DFT results

V₃C₂N (C2/m)
functional: HSE06 hybrid DFT
volume per atom: 8.6 A^3/atom

CaFe2Si2 (I4/mmm), -2% uniaxial strain along [100]
functional: SCAN+rVV10
DOS near EF (about ±0.2 eV): 0.416 states/eV per atom
spin polarisation of the electronic states near the Fermi level: 46.63 %
largest local spin magnetic moment μ_spin: 2.134 μ_B
strain energy: 1.650 meV/atom
σ (uniaxial, tension positive): -1.718 GPa

KTlS₃ (Cmc2₁)
functional: DFT (PBEsol)
remark: doubtful
directional harmonic mean hole mass ⟨1/mh*⟩⁻¹: 0.946 m0

ZrTiNi₂Ge₄ (P4mm)
functional: HSE06 hybrid DFT
min. optical phonon freq. at Γ (imag. as negative): 94.37 1/cm

ZnPbP₂ (I-42d), biaxial ε∥ = +2%, (001) plane
functional: r2SCAN meta-GGA
strain energy: 5.555 meV/atom
average in-plane stress (σxx + σyy)/2 (tensile > 0): 1.802 GPa

Sc₄AsS₄ (I4/m)
functional: HSE06 hybrid DFT
formation enthalpy: -1.97 eV/atom

SrCu2Sn2 (C2/m), +2% uniaxial strain along [001], other dimensions held
functional: PET-MAD-S 1.6 (machine-learned potential)
min. optical phonon freq. at Γ (imag. as negative): 74.86 1/cm

TiCuGeSi (P4/nmm)
functional: HSEsol
remark: without LO-TO splitting
maximum zone-center phonon frequency (no LO-TO splitting): 356 1/cm